Relaxed structures from a DFT study of Ti on B's site at the perfect screw dislocation in BN (F-43m)

They can include metastable forms and reference structures, such as a clean host or a free molecule. Learned potentials proposed many of the starting structures, and made any amorphous part.

The defect in the perfect supercell (B287N288Ti, charge +1), relaxed in r2SCAN:
576
Lattice="13.2641 -12.5055 0 13.2641 12.5055 0 0 0 10.2107" pbc="T T T"
N 13.267 -10.941 0
B 14.739 -10.423 0
N 10.317 -8.854 0
N 14.736 -8.86 0.001
B 11.791 -8.334 0
B 16.205 -8.344 0.001
N 7.369 -6.772 0
N 11.789 -6.773 0
N 16.201 -6.779 0.002
B 8.842 -6.251 0
B 13.259 -6.253 0.001
B 17.663 -6.266 0.007
N 8.843 -4.69 0
N 13.259 -4.69 0.001
N 17.641 -4.691 0.019
B 5.898 -4.168 0
B 10.315 -4.17 0
B 14.726 -4.168 0.002
B 19.085 -4.172 0.031
N 5.897 -2.606 0
N 10.316 -2.608 0
N 14.733 -2.605 0
N 19.151 -2.599 0
N 23.585 -2.6 0.003
B 2.954 -2.084 0
B 7.371 -2.087 0
B 11.788 -2.087 0
B 16.202 -2.08 0.002
B 20.612 -2.012 0.031
N 2.951 -0.522 0
N 7.37 -0.524 0
N 11.79 -0.524 0
N 16.208 -0.519 0
N 20.619 -0.478 0.019
N 25.061 -0.516 0.001
B 0.008 0.004 0.001
B 4.424 -0.004 0
B 8.844 -0.007 0
B 13.262 -0.002 0
B 17.678 0.008 0.002
B 22.111 0.027 0.007
N 4.422 1.559 0
N 8.844 1.557 0
N 13.264 1.561 0
N 17.683 1.567 0
N 22.108 1.576 0.002
B 5.895 2.075 0.001
B 10.319 2.073 0
B 14.737 2.084 0
B 19.154 2.096 0.002
B 23.585 2.095 0.001
N 5.893 3.639 0.001
N 10.32 3.638 0.001
N 14.738 3.648 0
N 19.157 3.653 0
B 7.367 4.15 0.002
B 11.795 4.16 0
B 16.212 4.17 0
B 20.632 4.174 0.001
N 7.366 5.726 0.003
N 11.795 5.728 0.001
N 16.214 5.733 0
B 8.869 6.193 0.04
B 13.274 6.251 0
B 17.688 6.255 0
N 13.274 7.816 0.001
N 17.689 7.817 0
B 10.382 8.333 0.04
B 14.749 8.338 0
N 14.743 9.901 0
B 11.807 10.43 0.002
N 8.96 7.734 0.192
B 12.53 -10.419 1.277
N 12.527 -8.858 1.277
N 16.948 -8.86 1.276
B 9.579 -8.333 1.277
B 13.999 -8.338 1.277
N 9.579 -6.773 1.276
N 13.997 -6.775 1.277
N 18.418 -6.776 1.277
B 6.633 -6.25 1.276
B 11.051 -6.252 1.277
B 15.464 -6.255 1.28
N 6.633 -4.689 1.276
N 11.051 -4.69 1.276
N 15.459 -4.69 1.282
N 19.891 -4.692 1.278
B 8.106 -4.169 1.276
B 12.522 -4.169 1.277
B 16.92 -4.167 1.288
B 21.375 -4.172 1.343
N 3.688 -2.605 1.276
N 8.107 -2.607 1.276
N 12.525 -2.607 1.276
N 16.94 -2.602 1.279
N 21.37 -2.599 1.278
B 5.162 -2.086 1.276
B 9.579 -2.088 1.276
B 13.995 -2.084 1.277
B 18.408 -2.074 1.284
B 22.85 -2.074 1.283
N 0.742 -0.519 1.277
N 5.161 -0.523 1.276
N 9.58 -0.525 1.276
N 13.999 -0.521 1.276
N 18.416 -0.514 1.279
N 22.845 -0.515 1.277
B 2.216 0 1.277
B 6.634 -0.006 1.277
B 11.053 -0.006 1.276
B 15.47 0.002 1.277
B 19.885 0.027 1.288
B 24.323 0.007 1.278
N 2.213 1.563 1.276
N 6.633 1.558 1.277
N 11.055 1.557 1.276
N 15.473 1.564 1.276
N 19.89 1.578 1.282
N 24.319 1.566 1.276
B 3.686 2.08 1.277
B 8.106 2.073 1.277
B 12.528 2.079 1.276
B 16.945 2.089 1.277
B 21.368 2.096 1.28
N 8.107 3.639 1.278
N 12.529 3.644 1.276
N 16.948 3.65 1.276
N 21.369 3.653 1.277
B 9.589 4.141 1.287
B 5.155 4.161 1.278
B 14.004 4.167 1.276
B 18.421 4.174 1.277
N 9.595 5.695 1.298
N 14.005 5.731 1.276
N 18.423 5.734 1.276
B 6.625 6.244 1.283
B 11.073 6.239 1.286
B 15.481 6.254 1.276
N 11.094 7.814 1.298
N 15.481 7.817 1.276
B 12.556 8.338 1.287
B 16.955 8.338 1.276
N 12.536 9.903 1.278
B 14.011 10.425 1.277
N 13.266 -10.942 2.553
B 14.74 -10.421 2.553
N 10.316 -8.857 2.553
N 14.738 -8.858 2.553
B 11.79 -8.336 2.553
B 16.21 -8.339 2.553
N 7.369 -6.772 2.553
N 11.788 -6.774 2.553
N 16.208 -6.774 2.553
B 8.842 -6.251 2.553
B 13.259 -6.253 2.553
B 17.678 -6.254 2.555
N 8.842 -4.69 2.553
N 13.258 -4.69 2.554
N 17.677 -4.688 2.555
B 5.898 -4.168 2.552
B 10.314 -4.17 2.553
B 14.726 -4.168 2.555
B 19.146 -4.165 2.56
N 5.898 -2.606 2.553
N 10.316 -2.608 2.552
N 14.732 -2.604 2.554
N 19.154 -2.601 2.553
N 23.584 -2.603 2.554
B 2.954 -2.083 2.553
B 7.371 -2.087 2.553
B 11.788 -2.087 2.552
B 16.202 -2.079 2.555
B 20.625 -2.073 2.56
N 2.951 -0.521 2.553
N 7.37 -0.524 2.553
N 11.79 -0.525 2.552
N 16.206 -0.518 2.554
N 20.629 -0.513 2.555
N 25.057 -0.519 2.553
B 0.005 0.002 2.553
B 4.425 -0.002 2.553
B 8.844 -0.007 2.553
B 13.262 -0.002 2.552
B 17.677 0.007 2.555
B 22.105 0.009 2.555
N 4.423 1.562 2.553
N 8.844 1.557 2.553
N 13.264 1.561 2.552
N 17.681 1.568 2.553
N 22.105 1.567 2.553
B 5.896 2.079 2.553
B 10.32 2.071 2.555
B 14.737 2.084 2.552
B 19.154 2.096 2.555
B 23.581 2.089 2.553
N 5.895 3.645 2.553
N 10.322 3.632 2.557
N 14.739 3.647 2.552
N 19.157 3.654 2.554
B 7.368 4.159 2.554
B 11.797 4.158 2.555
B 16.213 4.17 2.552
B 20.632 4.174 2.553
N 7.369 5.728 2.554
N 11.8 5.725 2.556
N 16.214 5.733 2.552
B 8.846 6.237 2.565
B 13.277 6.25 2.555
B 17.688 6.255 2.552
N 8.846 7.814 2.583
N 13.281 7.816 2.557
N 17.689 7.817 2.552
B 10.333 8.339 2.565
B 14.752 8.338 2.555
N 14.745 9.902 2.553
B 11.799 10.426 2.554
B 12.529 -10.42 3.829
N 12.527 -8.858 3.829
N 16.949 -8.859 3.829
B 9.579 -8.334 3.829
B 14 -8.337 3.829
N 9.578 -6.774 3.829
N 13.998 -6.774 3.829
N 18.42 -6.774 3.829
B 11.051 -6.253 3.829
B 15.469 -6.253 3.829
B 6.633 -6.25 3.829
N 6.633 -4.689 3.829
N 11.05 -4.691 3.829
N 15.468 -4.689 3.829
N 19.891 -4.688 3.829
B 8.106 -4.169 3.829
B 12.521 -4.169 3.829
B 16.938 -4.166 3.829
B 21.368 -4.167 3.829
N 3.689 -2.605 3.829
N 8.107 -2.607 3.829
N 12.524 -2.607 3.829
N 16.942 -2.602 3.829
N 21.367 -2.6 3.829
B 5.162 -2.085 3.829
B 9.579 -2.088 3.829
B 13.995 -2.084 3.829
B 18.412 -2.077 3.829
B 22.845 -2.078 3.829
N 0.741 -0.52 3.829
N 5.161 -0.522 3.829
N 9.58 -0.526 3.829
N 13.998 -0.521 3.829
N 18.417 -0.516 3.829
N 22.843 -0.518 3.829
B 2.215 0 3.829
B 6.634 -0.005 3.829
B 11.054 -0.007 3.829
B 15.469 0.003 3.829
B 19.89 0.01 3.829
B 24.321 0.004 3.829
N 2.213 1.563 3.829
N 6.633 1.56 3.829
N 11.056 1.554 3.829
N 15.472 1.565 3.829
N 19.892 1.57 3.829
N 24.318 1.565 3.829
B 3.686 2.082 3.829
B 8.107 2.076 3.829
B 12.529 2.078 3.829
B 16.944 2.089 3.829
B 21.368 2.091 3.829
N 8.107 3.642 3.829
N 12.532 3.642 3.829
N 16.947 3.65 3.829
N 21.369 3.65 3.829
B 5.156 4.164 3.829
B 9.584 4.153 3.829
B 14.006 4.166 3.829
B 18.421 4.175 3.829
N 9.586 5.721 3.829
N 14.008 5.73 3.829
N 18.423 5.735 3.829
B 6.627 6.25 3.829
B 11.064 6.246 3.829
B 15.483 6.253 3.829
N 11.065 7.814 3.829
N 15.485 7.817 3.829
B 12.544 8.338 3.829
B 16.956 8.338 3.829
N 12.533 9.901 3.829
B 14.01 10.424 3.829
N 13.266 -10.942 5.105
B 14.74 -10.421 5.105
N 10.316 -8.857 5.105
N 14.738 -8.858 5.105
B 11.79 -8.336 5.105
B 16.21 -8.339 5.104
N 7.369 -6.772 5.105
N 11.788 -6.774 5.105
N 16.208 -6.774 5.104
B 8.842 -6.251 5.105
B 13.259 -6.253 5.104
B 17.678 -6.254 5.103
N 8.842 -4.69 5.105
N 13.258 -4.69 5.104
N 17.677 -4.688 5.103
B 5.898 -4.168 5.105
B 10.314 -4.17 5.105
B 14.726 -4.168 5.102
B 19.146 -4.165 5.098
N 5.898 -2.606 5.105
N 10.316 -2.608 5.105
N 14.732 -2.604 5.104
N 19.154 -2.601 5.104
N 23.584 -2.603 5.104
B 2.954 -2.083 5.105
B 7.371 -2.087 5.105
B 11.788 -2.087 5.105
B 16.202 -2.079 5.103
B 20.625 -2.073 5.098
N 2.951 -0.521 5.105
N 7.37 -0.524 5.105
N 11.79 -0.525 5.105
N 16.206 -0.518 5.104
N 20.629 -0.513 5.103
N 25.057 -0.519 5.105
B 0.005 0.002 5.105
B 4.425 -0.002 5.105
B 8.844 -0.007 5.105
B 13.262 -0.002 5.105
B 17.677 0.007 5.103
B 22.105 0.009 5.103
N 4.423 1.562 5.105
N 8.844 1.557 5.105
N 13.264 1.561 5.106
N 17.681 1.568 5.104
N 22.105 1.567 5.104
B 5.896 2.079 5.105
B 10.32 2.071 5.103
B 14.737 2.084 5.105
B 19.154 2.096 5.102
B 23.581 2.089 5.104
N 5.895 3.645 5.105
N 10.322 3.632 5.101
N 14.739 3.647 5.105
N 19.157 3.654 5.104
B 7.368 4.159 5.104
B 11.797 4.158 5.103
B 16.213 4.17 5.105
B 20.632 4.174 5.104
N 7.369 5.728 5.104
N 11.8 5.725 5.101
N 16.214 5.733 5.105
B 8.846 6.237 5.093
B 13.277 6.25 5.103
B 17.688 6.255 5.105
N 8.846 7.814 5.074
N 13.281 7.816 5.101
N 17.689 7.817 5.105
B 10.333 8.339 5.093
B 14.752 8.338 5.103
N 14.745 9.902 5.104
B 11.799 10.426 5.104
B 21.375 -4.172 6.315
B 12.53 -10.419 6.381
N 12.527 -8.858 6.381
N 16.948 -8.86 6.381
B 9.579 -8.333 6.38
B 13.999 -8.338 6.38
N 9.579 -6.773 6.381
N 13.997 -6.775 6.38
N 18.418 -6.776 6.38
B 6.633 -6.25 6.381
B 11.051 -6.252 6.381
B 15.464 -6.255 6.378
N 6.633 -4.689 6.382
N 11.051 -4.69 6.381
N 15.459 -4.69 6.375
N 19.891 -4.692 6.38
B 8.106 -4.169 6.381
B 12.522 -4.169 6.381
B 16.92 -4.167 6.369
N 3.688 -2.605 6.381
N 8.107 -2.607 6.381
N 12.525 -2.607 6.381
N 16.94 -2.602 6.378
N 21.37 -2.599 6.38
B 5.162 -2.086 6.381
B 9.579 -2.088 6.381
B 13.995 -2.084 6.381
B 18.408 -2.074 6.373
B 22.85 -2.074 6.375
N 0.742 -0.519 6.381
N 5.161 -0.523 6.381
N 9.58 -0.525 6.381
N 13.999 -0.521 6.381
N 18.416 -0.514 6.378
N 22.845 -0.515 6.38
B 2.216 0 6.381
B 6.634 -0.006 6.381
B 11.053 -0.006 6.382
B 15.47 0.002 6.381
B 19.885 0.027 6.369
B 24.323 0.007 6.38
N 2.213 1.563 6.381
N 6.633 1.558 6.381
N 11.055 1.557 6.381
N 15.473 1.564 6.382
N 19.89 1.578 6.375
N 24.319 1.566 6.381
B 3.686 2.08 6.381
B 8.106 2.073 6.38
B 12.528 2.079 6.382
B 16.945 2.089 6.381
B 21.368 2.096 6.378
N 8.107 3.639 6.38
N 12.529 3.644 6.381
N 16.948 3.65 6.381
N 21.369 3.653 6.38
B 9.589 4.141 6.37
B 5.155 4.161 6.38
B 14.004 4.167 6.381
B 18.421 4.174 6.381
N 9.595 5.695 6.36
N 14.005 5.731 6.381
N 18.423 5.734 6.381
B 6.625 6.244 6.375
B 11.073 6.239 6.371
B 15.481 6.254 6.381
N 11.094 7.814 6.36
N 15.481 7.817 6.381
B 12.556 8.338 6.37
B 16.955 8.338 6.382
N 12.536 9.903 6.38
B 14.011 10.425 6.38
N 8.96 7.733 7.465
N 17.641 -4.691 7.638
B 19.085 -4.172 7.627
B 20.612 -2.012 7.627
N 20.619 -0.478 7.638
B 8.869 6.193 7.617
B 10.382 8.333 7.617
N 13.267 -10.941 7.657
B 14.739 -10.423 7.657
N 10.317 -8.854 7.657
N 14.736 -8.86 7.657
B 11.791 -8.334 7.657
B 16.205 -8.344 7.657
N 7.369 -6.772 7.658
N 11.789 -6.773 7.657
N 16.201 -6.779 7.655
B 8.842 -6.251 7.658
B 13.259 -6.253 7.657
B 17.663 -6.266 7.65
N 8.843 -4.69 7.658
N 13.259 -4.69 7.657
B 5.898 -4.168 7.658
B 10.315 -4.17 7.658
B 14.726 -4.168 7.655
N 5.897 -2.606 7.658
N 10.316 -2.608 7.658
N 14.733 -2.605 7.657
N 19.151 -2.599 7.658
N 23.585 -2.6 7.654
B 2.954 -2.084 7.658
B 7.371 -2.087 7.658
B 11.788 -2.087 7.658
B 16.202 -2.08 7.656
N 2.951 -0.522 7.658
N 7.37 -0.524 7.658
N 11.79 -0.524 7.658
N 16.208 -0.519 7.657
N 25.061 -0.516 7.657
B 0.008 0.004 7.657
B 4.424 -0.004 7.657
B 8.844 -0.007 7.658
B 13.262 -0.002 7.658
B 17.678 0.008 7.656
B 22.111 0.027 7.65
N 4.422 1.559 7.657
N 8.844 1.557 7.658
N 13.264 1.561 7.658
N 17.683 1.567 7.657
N 22.108 1.576 7.656
B 5.895 2.075 7.657
B 10.319 2.073 7.658
B 14.737 2.084 7.658
B 19.154 2.096 7.655
B 23.585 2.095 7.657
N 5.893 3.639 7.657
N 10.32 3.638 7.657
N 14.738 3.648 7.658
N 19.157 3.653 7.657
B 7.367 4.15 7.655
B 11.795 4.16 7.657
B 16.212 4.17 7.658
B 20.632 4.174 7.657
N 7.366 5.726 7.654
N 11.795 5.728 7.656
N 16.214 5.733 7.658
B 13.274 6.251 7.657
B 17.688 6.255 7.658
N 13.274 7.816 7.657
N 17.689 7.817 7.658
B 14.749 8.338 7.658
N 14.743 9.901 7.658
B 11.807 10.43 7.655
B 12.533 -10.414 8.934
N 12.529 -8.855 8.934
N 16.94 -8.87 8.934
B 9.58 -8.332 8.934
B 14 -8.337 8.934
N 9.579 -6.772 8.934
N 13.997 -6.774 8.934
N 18.391 -6.81 8.934
B 6.633 -6.25 8.934
B 11.052 -6.252 8.934
B 15.464 -6.255 8.934
N 19.66 -4.772 8.934
N 6.633 -4.689 8.934
N 11.052 -4.69 8.934
N 15.462 -4.69 8.934
B 8.107 -4.169 8.934
B 12.522 -4.169 8.934
B 16.919 -4.166 8.934
Ti 21.363 -4.162 8.934
N 3.688 -2.605 8.934
N 8.107 -2.607 8.934
N 12.525 -2.607 8.934
N 16.941 -2.603 8.934
N 21.369 -2.354 8.934
B 5.162 -2.086 8.934
B 9.58 -2.088 8.934
B 13.996 -2.084 8.934
B 18.408 -2.074 8.934
B 22.883 -2.014 8.934
N 0.741 -0.52 8.934
N 5.16 -0.523 8.934
N 9.58 -0.525 8.934
N 13.999 -0.522 8.934
N 18.418 -0.514 8.934
N 22.867 -0.479 8.934
B 2.215 -0.001 8.934
B 6.634 -0.006 8.934
B 11.054 -0.006 8.934
B 15.47 0.002 8.934
B 19.884 0.028 8.934
B 24.335 0.025 8.934
N 2.211 1.56 8.934
N 6.633 1.558 8.934
N 11.055 1.557 8.934
N 15.473 1.564 8.934
N 19.892 1.577 8.934
N 24.326 1.576 8.934
B 3.682 2.075 8.934
B 8.107 2.073 8.934
B 12.528 2.079 8.934
B 16.945 2.088 8.934
B 21.369 2.097 8.934
N 8.107 3.641 8.934
N 12.529 3.645 8.934
N 16.948 3.65 8.934
N 21.369 3.653 8.934
B 5.142 4.143 8.934
B 9.584 4.149 8.934
B 14.004 4.167 8.934
B 18.421 4.174 8.934
N 9.586 5.724 8.934
N 14.004 5.732 8.934
N 18.423 5.734 8.934
B 6.579 6.193 8.934
B 11.067 6.244 8.934
B 15.48 6.253 8.934
N 11.063 7.813 8.934
N 15.481 7.817 8.934
B 12.547 8.339 8.934
B 16.955 8.338 8.934
N 12.534 9.902 8.934
B 14.011 10.424 8.934
